Computed values

a Ga vacancy near the interface between HfO2 and GaN(0001) (4.2 Å into the GaN from interface 2 (N-face (000-1) GaN against HfO2), site bonded to 4 N) was studied in TASK (remark: one site in one model; a metastable level in HSE06; the defect moves or rebonds away from this site; includes a wider rearrangement of the stack; the same calculation in HSE06 missed its lab check), where its transition level above valence band of GaN (+3/+2) equals 1.54 eV and its transition level above valence band of GaN (+3/0) equals 0.72 eV. interstitial H near the interface of SiO2 on the polar faces of GaN (1.6 Å into the amorphous SiO2 from interface 1, the Ga face, (0001), of GaN against SiO2, bonded to 1 O at charge +1, bonded to 1 Ga at charge -1) was studied in HISS (remark: one site in one model; the same calculation in HSE06 missed its lab check), where its transition level above valence band of GaN (+1/-1) equals 2.90 eV. Within HISS, an N vacancy with added H near the interface of Si3N4 on the polar faces of GaN (6.0 Å into the GaN from interface 2, the N face, (000-1), of GaN against Si3N4) (remark: one site in one model; a metastable level in HSE06; the passivant doesn't stay bonded at the defect; the same calculation in HSE06 missed its lab check) is found to have a transition level above valence band of GaN (+2/+1) of 2.90 eV. Within HSE06 hybrid DFT, O on N's site with added H near the interface of Al2SiO5 on GaN(0001) (4.1 Å into the GaN from interface 1, the Ga face, (0001), of GaN against Al2SiO5) (remark: one site in one model; a metastable level; this method missed its lab check) is found to have a transition level above valence band of GaN (+1/0) of 1.28 eV. near-interface Ga vacancy in a pseudomorphic Al0.25Ga0.75N/GaN(0001) heterostructure (1.6 Å into Al0.25Ga0.75N from interface 1, Ga-face (0001) GaN against Al0.25Ga0.75N, site bonded to 4 N) was studied in TASK (remark: one site in one model; one charge is only metastable; the defect moves or rebonds away from this site; the same calculation in HSE06 missed its lab check), where its transition level above valence band of GaN (+4/+3) equals -0.56 eV. C on Ga's site with added H near the interface of Al2O3 on GaN(0001) (1.3 Å inside GaN from interface 1, Al2O3/GaN on the (0001) Ga face) was studied in r2SCAN meta-GGA (remark: one site in one model; one charge is only metastable; the same calculation in HSE06 missed its lab check), where its transition level above valence band of GaN (0/-1) equals 3.16 eV.